Simulation summary

| compound | space group | system | method | dopant E_form (mid-gap Fermi level) [eV] |
|---|---|---|---|---|
| ordered Ga0.75Al0.25P | #121 | Zn_{Ga} | the study of a defect (r2SCAN, against HSE06's band edges) | -0.04 |
| Ga4HgP4Se | #160 | Zn_{Ga} | the study of a defect (r2SCAN, against HSE06's band edges) | 0.13 |
| 3C-SiC | - | B_{Si} | the study of a defect (r2SCAN, against HSE06's band edges) | 1.92 |
| ordered Ga0.75Al0.25N | #6 | Zn_{Ga} | the study of a defect (r2SCAN, against HSE06's band edges, with one trapped carrier's self-interaction removed) | 1.45 |
| calcium tantalum oxide CaTa4O11 | #182 | Zr_{Ta} | the study of a defect (r2SCAN, against HSE06's band edges) | 0.45 |
| Bi2ZrO5 | Pnma | Pb on Bi's site | the study of a defect (r2SCAN, against HSE06's band edges) | 0.01 |